## calcium carbide [P-1], initialized in form 1 of P-1
GGA-PBEsol results
mean electronic dielectric constant ε∞: 4.179
n_avg (long-wavelength limit, mean over directions): 2.044
lab value: CaC2 (I4/mmm): refractive index = 1.75

## In3ScAl2N6 [P31m], -2.4% uniaxial strain parallel to [11-20]
GGA-PBE results
remark: doubtful
mean electronic dielectric constant ε∞: 6.470
n_avg (long-wavelength limit, mean over directions): 2.544

## InGaAlP3 [P3m1], (0001) in-plane biaxial strain of +1%
GGA-PBEsol results
remark: doubtful
mean electronic dielectric constant ε∞: 10.21

## orthorhombic iron disulfide
DFT-LDA results
remark: doubtful
mean electronic dielectric constant ε∞: 20.25
n_avg (long-wavelength limit, mean over directions): 4.500
lab value: FeS2 (Pa-3): electronic permittivity = 19.8 (298 K), refractive index = 2.6 (at 550 nm)